DFT results

Crystal & Space group & Theory & Result \\
\hline
LiNa$_{2}$S$_{3}$ & Cm, #8 & DFT (PBEsol) & lowest optical phonon frequency at Γ (imaginary shown as negative) 63.19 cm⁻¹; average ε$_{∞}$ 4.456; static refractive index n(0) averaged over directions 2.111 \\
TaAs$_{2}$ & P6$_{4}$22, #181 & HISS & lowest optical phonon frequency at Γ (imaginary shown as negative) 46.87 cm⁻¹ \\